Computed values

Within r²SCAN, a B_Si-C_i pair in diamond cubic silicon in Fd-3m (defect charge +1, point group C3v) (remark: the structure may be metastable in r2SCAN) is found to have a defect bond length d_B-C from a single-k-point calculation in the 64-site supercell of 1.421 Å and a net μ_spin of 0 Bohr magnetons.
An In atom (bonded to 5 O at 2.06 to 2.19 Å) in amorphous phase of In-Ga-Zn-O with 2:1:1 cation stoichiometry (pristine, quenched model 7) was studied in HSE06 on r2SCAN geometries (remark: such values missed their lab check, which had only other elements; a learned potential made the glass), where its C_Q(¹¹⁵In) equals 135 MHz.
Within ωB97M-V//ωB97X-D3(BJ), gaseous HfFCl (name: chlorofluorohafnium) is found to have an energy of the optimised cation relative to the vertically ionised molecule of -0.41 eV and an energy of the optimised anion relative to the vertically formed anion of -0.18 eV.
polar orthorhombic (Pca21) Hf0.5Zr0.5O2 with Si on 6.25% of the cation sites (polar-phase (001) in-plane lattice, ε∥ = +2%, this phase in its lowest-energy epitaxial orientation, single quasirandom Hf15Zr15Si2O64 supercell) was studied in r2SCAN+rVV10, where its effective coordination number of O equals 2.9 and its mean bond length around O equals 2.077 Å.
P_Mo in 2H-molybdenum ditelluride in P6_3/mmc was studied in DD-RSH-CAM, where its dNN(P–Te) at q = -2 equals 2.63 Å and its Δr(P) from the lattice site, q = -2 equals 1.00 Å.
Within rev-vdW-DF2, the reaction Ru(acac)* + O* → Ru(CH3C(O)CHC(CH2)O)* + OH* on Ru(0001) (acac: acetylacetonate) (remark: this method puts whole depositions too far uphill) is found to have a reaction energy for separately adsorbed reactants and products of 0.01 eV.
the gas-phase dissociative electron attachment e⁻ + SiF3(OEt) → SiF3 + OEt⁻ was studied in CCSD(T)//ωB97X-D3(BJ) (remark: not checked against measurements), where its thermodynamic threshold energy at 0 K equals 3.84 eV.
Within HSE06 on r2SCAN geometries, an In atom (bonded to 5 O; 2.80 Å from the defect) at interstitial H (charge -1; as a hydroxyl; nearest metals In at 2.5 Å, Ga at 2.6 Å, In at 2.8 Å, In at 2.8 Å and Zn at 2.9 Å) in reduced-density amorphous InGaZnO4 (ρ = 5.53 g cm⁻³) (remark: such values missed their lab check, which had only other elements; a learned potential made the glass; it may ionize in a larger cell; metals trap two of the electrons, and in HSE06 such forms are almost never as stable as charge +1) is found to have a C_Q(¹¹⁵In) of 174 MHz.